{"formula": "bare β-Ga2O3(010)", "case": "surface O atom (bonded to 2 Ga, and to Al of the adsorbate; level with the adsorbate-free surface's top heavy atom) beside reacted AlEt3 (split into C4H10Al (on Ga and O) and C2H5 (on Ga)), coverage 0.73 per nm²", "xc": "PBEsol ΔSCF on r2SCAN+rVV10 geometries", "remark": "its lab check passed, but had no case like this; the surface is metastable, as it has a lower form; other products may be lower", "core-level O 1s binding energy (from the vacuum level of the adsorbate-free surface, calibrated to one measured line) [eV]": 536.84, "core-level O 1s binding-energy shift (relative to the substrate's own line) [eV]": 0.41}
{"formula": "pristine (-111) facet of m-HfO2", "case": "surface O atom (bonded to 2 Hf, and to Si of the adsorbate; level with the adsorbate-free surface's top heavy atom) beside intact adsorbed SiH3(NiPr2), surface coverage 0.76 nm⁻²", "xc": "PBEsol ΔSCF on r2SCAN+rVV10 geometries", "remark": "its lab check passed, but had no case like this; at best metastable, as a reacted form is lower", "core-level O 1s binding energy (from the vacuum level of the adsorbate-free surface, calibrated to one measured line) [eV]": 535.36, "core-level O 1s binding-energy shift (relative to the substrate's own line) [eV]": -0.29}
{"formula": "α-cristobalite SiO2(101) slab terminated by 2.4 Me3SiO and 2.4 OH groups per nm² of surface", "case": "O atom (in a molecule with no bond to the surface; bonded to H and S; donating an H bond to O) of intact adsorbed MeSO3H, surface coverage 0.61 nm⁻²", "xc": "PBEsol ΔSCF on r2SCAN+rVV10 geometries", "remark": "its lab check passed, but had no case like this; one of several forms of this termination", "core-level O 1s binding energy (from the vacuum level of the adsorbate-free surface, calibrated to one measured line) [eV]": 538.41, "core-level O 1s binding-energy shift (relative to the substrate's own line) [eV]": 1.18}
{"formula": "hydroxyl-terminated wurtzite ZnO(0001) with bridging OH at a surface density of 5.6 nm⁻²", "case": "O atom (in C2H7O3Sn; bonded to C and Sn, and to Zn of the surface) of the adsorbed product of the step O-Sn(OMe)3* + H2O → O-Sn(OH)(OMe)2* + MeOH (earlier: Sn(OMe)4 monomer binds at O-H and loses OMe as MeOH), surface coverage 0.92 nm⁻²", "xc": "r2SCAN ΔSCF on r2SCAN+rVV10 geometries", "remark": "its lab check passed, but had no case like this; the slab has an unscreened polarization field; the slab's own field lowers the top's lines by roughly 0.2 eV against the substrate's; the product may have lower forms", "core-level O 1s binding energy (from the vacuum level of the adsorbate-free surface, calibrated to one measured line) [eV]": 534.91, "core-level O 1s binding-energy shift (relative to the substrate's own line) [eV]": 1.63, "initial-state part of the O 1s shift (relative to the substrate's own line) [eV]": 0.69}
{"formula": "hydroxylated anatase TiO2(001) at a terminal OH coverage of 4.7 nm⁻²", "case": "surface O atom (bonded to Ti, and to Zr of the adsorbate; 0.3 Å above the adsorbate-free surface's top heavy atom) beside the adsorbed product of the step O-H* + Zr(NMe2)4 → O-Zr(NMe2)3* + HNMe2, surface coverage 0.78 nm⁻²", "xc": "r2SCAN ΔSCF on r2SCAN+rVV10 geometries", "remark": "its lab check passed, but had no case like this; the real surface's full reconstruction is left out; the product may have lower forms", "core-level O 1s binding energy (from the vacuum level of the adsorbate-free surface, calibrated to one measured line) [eV]": 535.24, "core-level O 1s binding-energy shift (relative to the substrate's own line) [eV]": -0.41, "initial-state part of the O 1s shift (relative to the substrate's own line) [eV]": -0.62, "final-state (screening) part of the O 1s shift (relative to the substrate's own line) [eV]": 0.21}